| Crystal | Symmetry | Case | Method | Calculated band-gap energy [eV] | measured |
|---|---|---|---|---|---|
| Cs2PbF2I4 | No. 139 | - | HSE06 hybrid DFT | 1.3 | - |
| ordered CdSn0.5Ge0.5P2 | No. 1 | - | HSEsol | 0.2 | - |
| KVHFI2 | No. 47 | - | TASK | 0.0 | - |
| Mg6SnAl | No. 123 | - | r2SCAN meta-GGA | 0.0 | - |
| C2H9N4O4Sb | No. 9 | - | HSE06+D3 | 4.8 | - |
| rutile VO2 | No. 136 | uniaxial strain ∥ [110]: +2.4%, transverse dimensions constant | DFT (PBEsol) | 0.0 | unstrained VO2 (monoclinic, P21/c): band gap 0.7 eV (low-temperature semiconducting phase) |
| TaNb2Mo4 | R3m | - | HSE06 hybrid DFT | 0.0 | - |
| Y6Al2CN | No. 123 | - | HSE06 hybrid DFT | 0.0 | - |
| Co4Zn3Sn | I4/mmm | - | r2SCAN+rVV10 | 0.0 | - |
| NiMo | No. 221 | - | DFT-LDA | 0.0 | - |
| Cu4PtNi | No. 6 | - | DFT (PBEsol) | 0.0 | - |
| Zr2VS4Te2 | No. 8 | applied [010]–[001] shear of +1.5% | HSE06+D3(BJ) | 0.0 | - |
| Sc4Sb2PSe | No. 123 | at the lattice parameters of Sc4As2PSe | r2SCAN+rVV10 | 0.0 | - |
| C6H2B2Cl2S4 | P-1 | at 2 GPa | rVV10 | 2.6 | - |
| C8H4N2 | No. 14 | at 1.5 GPa | HSE06+D3 | 4.1 | - |
| B3P2As | No. 25 | at 16 GPa | SCAN0 | 2.6 | - |